Computed values

With HSE06 hybrid DFT, we obtain for a neutral Bi-on-Fe antisite defect in FeBiO$_{4}$ [Cmmm] (periodic cell with 24 atoms) a near-Fermi-level density of states (DOS, window half-width ≈ 0.4 eV) of 0.088 states/eV per atom, a spin polarization near the Fermi level of -31.64 %, a net spin magnetization integrated over the cell of 14.14 μB and a maximum local spin moment of 4.168 μB.